DFT results

## TaLiTeO6 in #146
DFT-r2SCAN results
calculated minimum vertical gap between the valence and conduction bands: 3.57 eV

## IrOsSc2 in #225
DFT-r2SCAN results
magnetic moment per atom: 0.00 Bohr magnetons per atom